[r2SCAN meta-GGA] Co0.62Fe0.14Ni0.07B0.17 glass (remark: a learned potential made the glass): dens. = 8.271 g cm⁻³, mean coordination number ⟨r⟩ = 12.3, avg. bond length = 2.436 Å, energy of formation from the elements = 0.0348 eV/atom
[r²SCAN+rVV10] amorphous B52Al48 oxynitride with 30% N (remark: a learned potential made the glass): dens. = 2.533 g cm⁻³, Young's modulus of elasticity = 111 GPa, average cation coordination number = 3.66, avg. bond length = 1.653 Å, energy of formation from the elements = -2.28 eV/atom
[r²SCAN with HSE06's shift] amorphous As0.2Sb0.5Te0.09S0.21 (remark: a learned potential made the glass; this method failed a lab check: Tauc gap, between like materials): calculated E_g (Tauc) = 0.520 eV
[r2SCAN meta-GGA] amorphous Si0.55Al0.35La0.1O1.775 (remark: a learned potential made the glass): static relative permittivity = 6.79
[r²SCAN with HSE06's shift] amorphous Zn0.52Ga0.48O1.24 (remark: a learned potential made the glass): RI at 633 nm = 1.935
[r²SCAN+rVV10] amorphous Si0.05Se0.58S0.37 (remark: a learned potential made the glass): dens. = 3.324 g cm⁻³, Young's modulus of elasticity = 11.6 GPa, mean coordination number ⟨r⟩ = 2.10, avg. bond length = 2.239 Å, energy of formation from the elements = 0.00645 eV/atom
[r²SCAN+rVV10] amorphous B68Na17P15 oxide (remark: a learned potential made the glass): dens. = 2.215 g cm⁻³, Young's modulus of elasticity = 42.6 GPa, average cation coordination number = 3.82, avg. bond length = 1.687 Å, energy of formation from the elements = -2.49 eV/atom
[r2SCAN meta-GGA] amorphous SiLaAlOxNy (Si:La:Al = 42:36:22, O:N = 80:20) (remark: a learned potential made the glass): form. energy = -2.88 eV/atom
[r2SCAN meta-GGA] amorphous TaSiYOxNy (Ta:Si:Y = 45:35:20, O:N = 60:40) (remark: a learned potential made the glass): form. energy = -2.276 eV/atom
[r2SCAN meta-GGA] amorphous Ge0.22Te0.28Se0.5 (remark: a learned potential made the glass): static relative permittivity = 11.8
[r²SCAN+rVV10] amorphous Si52La35Al13 oxide (remark: a learned potential made the glass): dens. = 4.113 g cm⁻³, Young's modulus of elasticity = 79.1 GPa, average cation coordination number = 5.20, avg. bond length = 2.090 Å, energy of formation from the elements = -3.32 eV/atom
[r²SCAN with HSE06's shift] amorphous Zn0.66W0.2In0.14O1.47 (remark: a learned potential made the glass): calculated E_g (Tauc) = 3.45 eV, RI at 633 nm = 2.065
[r²SCAN+rVV10] amorphous Si–B–C–N (20 at.% Si, 35 at.% B, 30 at.% C and 15 at.% N, mass density 2.971 g cm⁻³) (remark: a learned potential made the glass): Young's modulus of elasticity = 357 GPa, avg. bond length = 1.710 Å, energy of formation from the elements = -0.0929 eV/atom, calculated pressure = 8.4 GPa
[r²SCAN with HSE06's shift] amorphous Si49C33N18 at 2.359 g/cm³ (remark: a learned potential made the glass; this method failed a lab check: refractive index): RI at 633 nm = 2.574
[r²SCAN+rVV10] amorphous Ge0.43Si0.15Sb0.07S0.35 (remark: a learned potential made the glass): dens. = 3.718 g cm⁻³, Young's modulus of elasticity = 44.8 GPa, mean coordination number ⟨r⟩ = 3.21, avg. bond length = 2.380 Å, energy of formation from the elements = -0.168 eV/atom
[r2SCAN meta-GGA] amorphous Ge0.27As0.41Te0.32 (remark: a learned potential made the glass): static relative permittivity = 20.7
[r²SCAN with HSE06's shift] amorphous Zn35Si30W20Ga15 oxide (remark: a learned potential made the glass): calculated E_g (Tauc) = 4.31 eV, RI at 633 nm = 1.756
[r²SCAN+rVV10] amorphous Si79Ge21 oxide (remark: a learned potential made the glass): dens. = 2.509 g cm⁻³, Young's modulus of elasticity = 59.2 GPa, average cation coordination number = 4.01, avg. bond length = 1.647 Å, energy of formation from the elements = -2.70 eV/atom
[r2SCAN meta-GGA] Co0.87Nb0.13 glass (remark: a learned potential made the glass): dens. = 8.911 g cm⁻³, mean coordination number ⟨r⟩ = 12.6, avg. bond length = 2.567 Å, energy of formation from the elements = 0.0887 eV/atom
[HSE06 hybrid DFT] amorphous Ta0.45Al0.22La0.2Si0.13O2.015 (remark: a learned potential made the glass): calculated band gap (tail states included) = 4.99 eV
[r²SCAN with HSE06's shift] amorphous Pb0.5Bi0.28Te0.22O1.36 (remark: a learned potential made the glass): calculated E_g (Tauc) = 3.08 eV, RI at 633 nm = 2.219
[r2SCAN meta-GGA] Co0.44Fe0.4Y0.16 glass (remark: a learned potential made the glass): dens. = 7.150 g cm⁻³, mean coordination number ⟨r⟩ = 12.2, avg. bond length = 2.711 Å, energy of formation from the elements = 0.0316 eV/atom
[r2SCAN meta-GGA] amorphous SiBOxNy (Si:B = 64:36, O:N = 74:26) (remark: a learned potential made the glass): static relative permittivity = 4.31
[r2SCAN meta-GGA] amorphous Al67Si17Zr16 oxide (remark: a learned potential made the glass): static relative permittivity = 10.5